Computed values

Task: estimate the binary-encounter-Bethe (BEB) theory on Hartree-Fock orbitals with an ωB97M-V threshold result for gaseous Ga(OiPr)2 (name: diisopropoxogallium) (remark: not checked against measurements).
Answer: total electron-impact ionization cross section at 8 eV 0.0139 Å², total electron-impact ionization cross section at 10 eV 0.230 Å², total electron-impact ionization cross section at 12 eV 0.526 Å², total electron-impact ionization cross section at 15 eV 1.93 Å², total electron-impact ionization cross section at 20 eV 6.24 Å² and total electron-impact ionization cross section at 30 eV 13.1 Å²

Q: What does GGA-PBEsol give for a free-standing 0.42 nm thick (100) film of CoAl (Pm-3m) (3 atomic layers, both faces Al-terminated) (remark: this method missed its lab check on elements' work functions)?
A: The work function is 4.02 eV.

Task: estimate the rev-vdW-DF2 result for the reaction 1/2 [RhCl3]2(g) + Si2H6(g) → RhSi(s) + SiHCl3(g) + 5/2 H2(g) (remark: this method missed its lab check, putting depositions too far uphill).
Answer: electronic reaction energy -6.02 eV, reaction free energy with each gas at 1 bar (200 °C) -6.96 eV, reaction free energy with each gas at 1 bar (300 °C) -7.13 eV and reaction free energy with each gas at 1 bar (400 °C) -7.30 eV

Q: What does r²SCAN give for interstitial O in amorphous In-Zn oxide (In:Zn = 1:5) (at a site where it rests at charge 0 as a peroxide ion, with O bonded to Zn at 1.99 Å, Zn at 2.01 Å, Zn at 2.30 Å, and O bonded to Zn at 1.96 Å, Zn at 2.05 Å) (remark: a learned potential made the glass; not checked against measurements, and a related check on crystals missed; one site in one model; in a larger cell the conduction band may take its electrons)?
A: The transition level above valence band (0/-2) is 0.64 eV.